First-principles data

Ag2Gd (space group I4/mmm) by PBE -> Gd spin moment 6.99 μ_B
orthorhombic gadolinium manganite by r2SCAN+D3 -> Gd spin moment 6.85 μ_B, Mn spin moment 3.27 μ_B
CdGdCsSe3 (space group Cmcm) by PBE -> Gd spin moment 6.89 μ_B
gadolinium lithium fluoride (LiGdF4) (space group I41/a) by r2SCAN0 -> Gd spin moment 6.90 μ_B